[PET-MAD-S 1.6 (machine-learned potential)] ordered Al0.75Ga0.25P (P-43m, #215): ΔH_mix relative to AlP (F-43m) and GaP (F-43m) = 0.633 meV per atom